DFT results

Compound & Symmetry & observed & Functional & Remark & Formation energy [eV/atom] \\
\hline
Ag6SiSO8 & I41/amd & - & r²SCAN & - & -1.11 \\
AuCuSi & F-43m & - & vdW-DF3-opt1 & - & 0.04 \\
pyroxene-type BiGaO$_3$ & - & - & SevenNet-0 (machine-learned potential) & - & -1.58 \\
Ti2NbZn3 & P4/mmm & - & PET-MAD-S 1.6 (machine-learned potential) & - & -0.21 \\
MgLaIrSi2 & I-4m2 & - & optB86b-vdW & doubtful: it includes the strain energy of another functional's geometry & -0.74 \\
tricopper germanide (Cu$_3$Ge) & Pm$\bar{3}$m, no. 221 & - & PET-OMat-S (machine-learned potential) & - & 0.02 \\
La$_3$P$_2$ & R$\bar{3}$m, no. 166 & - & GGA-PBEsol & - & -1.20 \\
monoclinic lanthanum disulphide & - & LaS2 (phase not stated): formation enthalpy -145 kcal/mol (298 K) & r²SCAN & - & -2.17 \\